DFT results

## low-density amorphous structure of InGaZnO4 at 4.75 grams per cubic centimetre, O vacancy holding two H (charge +1; as two H on metals; the missing O was bonded to 1 In and 3 Zn; nearest metals Zn at 1.8 Å, In at 2.0 Å, Zn at 2.1 Å, Zn at 3.0 Å and Zn at 3.1 Å)
HSE06 results
remark: not checked against measurements; a learned potential made the glass; the structure isn't a minimum in HSE06
energy relative to the average of the two neighboring charge states (positive if this form is never stable): 1.96 eV